Calculated properties

Calculations on interstitial H in amorphous In-Zn-O with an In/Zn atomic ratio of 1/2 (site-averaged) with DFT-r2SCAN (remark: a learned potential made the glass; not checked against measurements; the RPA puts such levels lower in energy; some of its traps are shallow in r2SCAN, and may ionise in a larger cell) yield an E_CBM - E(1+/1−) of -1.12 eV, an energy of the conduction band minimum relative to the (+1/-1) transition level, after any downhill hop at each charge of -1.12 eV and a +1/-1 charge-state transition level measured downward from the CBM (non-hydride configurations excluded at -1) of -1.28 eV.
With DD-PBE0, we obtain for self-trapped holes (a peroxide at charge +2) in amorphous InGaZnO4 (cooled at 3 K/ps) (on atoms within a few Å of an O site at the top of the valence band, originally bonded to Zn at 1.86 Å, In at 2.03 Å, In at 2.10 Å) (remark: a learned potential made the glass; not checked against measurements, and a related check on crystals missed; one site in one model) an E_CBM - E(2+/0) of 1.82 eV and an E(2+/0) - E_VBM of 1.68 eV.